DFT results

1. monoclinic Ga₂Al₂SbAs₃ (space group Cm): PBE+D3(BJ) hole effective mass (harmonic mean over directions) 0.127 m_0